First-principles data

At the HSE06 on r²SCAN geometries level, a Zn atom (bonded to 4 O; 3.91 Å from the defect) at interstitial H (charge -1; as H on metal; nearest metals In at 1.8 Å, In at 2.6 Å, In at 3.2 Å, In at 3.4 Å and Ga at 3.4 Å) in In-Ga-Zn oxide (amorphous, 1:2:1 metal atomic ratio) (remark: such values missed their lab check; a learned potential made the glass; usually not the lowest form at this charge) shows a quadrupole coupling C_Q of ⁶⁷Zn of -15.7 MHz.

At the LAK on r²SCAN geometries level, a Zn atom (neighbours O at 1.96, 1.99, 2.02 and 2.04 Å; nearest metal In at 2.99 Å; 2.67 Å from the defect) at interstitial H (charge +1; as a hydroxyl; nearest metals Zn at 2.4 Å, Zn at 2.5 Å, Zn at 2.7 Å, In at 3.1 Å and Ga at 3.4 Å) in amorphous InGaZnO4 of low density (5.53 g/cm³) (remark: such values missed their lab check; a learned potential made the glass; includes a lasting rearrangement of the glass) shows a quadrupole coupling C_Q of ⁶⁷Zn of 10.9 MHz and a field-gradient asymmetry η of 0.83.

According to HSE06 on r²SCAN geometries, a Zn atom (bonded to 4 O; 3.08 Å from the defect) at interstitial H (charge -1; as H on metal; nearest metals Zn at 1.7 Å, In at 2.0 Å, Zn at 2.4 Å, Zn at 3.1 Å and Ga at 3.3 Å) in amorphous In-Ga-Zn oxide (In:Ga:Zn = 1:1:4) (remark: such values missed their lab check; a learned potential made the glass; usually not the lowest form at this charge) has a quadrupole coupling C_Q of ⁶⁷Zn of -11.2 MHz.

At the r2SCAN level, a Zn atom (bonded to 4 O; to 5 O without the defect; 2.53 Å from the defect) at an O vacancy (charge +2; the missing O was bonded to 1 In, 1 Ga and 2 Zn; nearest metals Zn at 1.8 Å, In at 2.3 Å, Zn at 2.5 Å, Zn at 3.0 Å and Ga at 3.1 Å) in In-Ga-Zn oxide (amorphous, 1:1:2 metal atomic ratio) (remark: such values missed their lab check; a learned potential made the glass; includes a lasting rearrangement of the glass) shows a quadrupole coupling C_Q of ⁶⁷Zn of 34.9 MHz and a field-gradient asymmetry η of 0.33.

According to r2SCAN, a Zn atom (bonded to 4 O at 1.89 to 2.32 Å) in In-Ga-Zn oxide (amorphous, 1:3:6 metal atomic ratio) (pristine, quenched model 2) (remark: such values missed their lab check; a learned potential made the glass) has a quadrupole coupling C_Q of ⁶⁷Zn of 34.6 MHz and a field-gradient asymmetry η of 0.74.

According to LAK on r²SCAN geometries, a Zn atom (bonded to 4 O at 1.94 to 2.08 Å) in amorphous Ga-Zn oxide (Ga:Zn = 1:5) (defect-free, quenched sample 1) (remark: such values missed their lab check; a learned potential made the glass) has a quadrupole coupling C_Q of ⁶⁷Zn of 13.0 MHz.

According to HSE06 on r²SCAN geometries, a Zn atom (bonded to 4 O; 3.59 Å from the defect) at an O vacancy holding one H (charge -1; as H on metal; the missing O was bonded to 2 Ga and 1 Zn; nearest metals Zn at 1.6 Å, Ga at 1.8 Å, Zn at 3.0 Å, Ga at 3.2 Å and Zn at 3.3 Å) in amorphous Ga-Zn oxide (Ga:Zn = 1:2) (remark: such values missed their lab check; a learned potential made the glass; metals trap two of the electrons, and in HSE06 such forms are almost never as stable as charge +1; the sign means little, as η is near 1) has a quadrupole coupling C_Q of ⁶⁷Zn of 19.4 MHz.

According to r²SCAN with semicore states, a Zn atom (bonded to 4 O at 1.98 to 2.08 Å) in In-Ga-Zn oxide (amorphous, 5:1:6 metal atomic ratio) (pristine, quenched model 4) (remark: such values missed their lab check; a learned potential made the glass) has a quadrupole coupling C_Q of ⁶⁷Zn of 12.9 MHz.

At the r²SCAN with semicore states level, a Zn atom (bonded to 4 O at 1.91 to 2.12 Å) in amorphous In-Ga-Zn oxide (In:Ga:Zn = 3:1:1) (defect-free, quenched sample 4) (remark: such values missed their lab check; a learned potential made the glass) shows a quadrupole coupling C_Q of ⁶⁷Zn of 25.3 MHz.

At the HSE06 on r²SCAN geometries level, a Zn atom (bonded to 4 O at 1.96 to 2.07 Å) in In-Ga-Zn oxide (amorphous, 3:1:2 metal atomic ratio) (pristine, quenched model 3) (remark: such values missed their lab check; a learned potential made the glass) shows a quadrupole coupling C_Q of ⁶⁷Zn of 19.5 MHz.

At the r2SCAN level, a Zn atom (bonded to 4 O; 2.81 Å from the defect) at interstitial H (charge +1; as a hydroxyl; nearest metals Ga at 2.4 Å, Ga at 2.5 Å, Zn at 2.8 Å, Zn at 2.9 Å and Zn at 3.3 Å) in amorphous Ga-Zn oxide (Ga:Zn = 2:1) (remark: such values missed their lab check; a learned potential made the glass; includes a lasting rearrangement of the glass) shows a quadrupole coupling C_Q of ⁶⁷Zn of -38.9 MHz and a field-gradient asymmetry η of 0.50.

At the HSE06 on r²SCAN geometries level, a Zn atom (bonded to 4 O; 2.81 Å from the defect) at interstitial H (charge -1; as a hydroxyl; nearest metals Ga at 2.3 Å, Zn at 2.5 Å, Ga at 2.8 Å, Zn at 2.8 Å and Ga at 2.9 Å) in In-Ga-Zn oxide (amorphous, 1:3:2 metal atomic ratio) (remark: such values missed their lab check; a learned potential made the glass; metals trap two of the electrons, and in HSE06 such forms are almost never as stable as charge +1; the sign means little, as η is near 1) shows a quadrupole coupling C_Q of ⁶⁷Zn of -27.1 MHz.

At the r²SCAN with semicore states level, a Zn atom (bonded to 4 O at 1.88 to 2.12 Å) in amorphous indium zinc oxide with an atomic In:Zn ratio of 1:5 (pristine, quenched model 1) (remark: such values missed their lab check; a learned potential made the glass) shows a quadrupole coupling C_Q of ⁶⁷Zn of 31.4 MHz.

At the LAK on r²SCAN geometries level, a Zn atom (bonded to 4 O; 3.52 Å from the defect) at an O vacancy (charge 0; the missing O was bonded to 2 In, 1 Ga and 1 Zn; nearest metals Zn at 1.4 Å, In at 2.3 Å, In at 2.4 Å, Ga at 2.4 Å and Zn at 3.5 Å) in amorphous In-Ga-Zn oxide (In:Ga:Zn = 2:1:1) (remark: such values missed their lab check; a learned potential made the glass; it may ionize in a larger cell) shows a quadrupole coupling C_Q of ⁶⁷Zn of -21.7 MHz.

According to HSE06 on r²SCAN geometries, a Zn atom (bonded to 4 O; 2.25 Å from the defect) at interstitial H (charge -1; as a hydroxyl; nearest metals Zn at 2.3 Å, In at 2.5 Å, In at 2.6 Å, In at 2.8 Å and In at 2.8 Å) in amorphous In-Zn oxide (In:Zn = 1:1) (remark: such values missed their lab check; a learned potential made the glass; metals trap two of the electrons, and in HSE06 such forms are almost never as stable as charge +1; includes a lasting rearrangement of the glass) has a quadrupole coupling C_Q of ⁶⁷Zn of -11.9 MHz.

According to HSE06 on r²SCAN geometries, a Zn atom (bonded to 4 O at 1.92 to 2.11 Å) in amorphous In-Ga-Zn oxide (In:Ga:Zn = 5:1:3) (defect-free, quenched sample 4) (remark: such values missed their lab check; a learned potential made the glass) has a quadrupole coupling C_Q of ⁶⁷Zn of 25.9 MHz.